| compound | symmetry | case | functional | result | experiment |
|---|---|---|---|---|---|
| Zr<sub>2</sub>V<sub>3</sub>Si<sub>4</sub> | #62 | no spin | r2SCAN | formation energy -0.82 eV per atom | - |
| (010)-oriented ZrGaGe surface | #63 | - | r2SCAN | r2SCAN-calculated hydrogen adsorption energy ΔE_H 0.22 eV; r2SCAN-calculated oxygen adsorption energy ΔE_O -0.17 eV; difference in adsorption energies (H minus O) at the r²SCAN level 0.39 eV | - |
| InCl<sub>3</sub> | #63 | - | DD-RSH-CAM with spin-orbit coupling | theoretical band gap 4.99 eV | - |
| LiCu2S2 | P-3m1 | (10-10) surface | r2SCAN | electron work function 4.60 eV | - |
| Y<sub>2</sub>Ir<sub>3</sub>Si<sub>5</sub> | #72 | - | LDA | theoretical band gap 0.00 eV | band gap 0 eV (a metal, no gap) |
| Na<sub>4</sub>SnSe<sub>4</sub> | #114 | - | r2SCAN | atomic volume 27.1 Å^3/atom | - |
| laihunite (Fe<sub>3</sub>Si<sub>2</sub>O<sub>8</sub>) | - | - | r2SCAN+U | shear elastic modulus 68 GPa; elastic modulus 175 GPa | - |
| Th2Ge | I4/mcm | (332) surface | r2SCAN | electron work function 3.39 eV | - |